LDA run on parallel bilayer of WS2 on MoS2 midway between AbA BcB and AbA CaC stacking, sites lettered from the bottom, anions in capitals, strained to a common lattice (remark: not checked against measurements) finished: energy relative to AbA BcB stacking = 17.75 meV per unit cell, vertical separation between the closest atomic planes of neighboring layers = 3.060 Å, electrostatic potential step Δφ across the slab (vacuum above minus below) = 35.3 mV
PBE0-D3(BJ)/SMD//B3LYP-D4 run on solution-phase reaction SiF2(NHSiH3)2 + H2O → SiH3(NH2) + SiF2(OH)(NHSiH3) (solvent: water), undissociated molecules at 1 mol/L in pure water, no explicit solvent (remark: checked against only a few measurements) finished: Gibbs free energy of reaction at 25 °C = -29.5 kJ mol⁻¹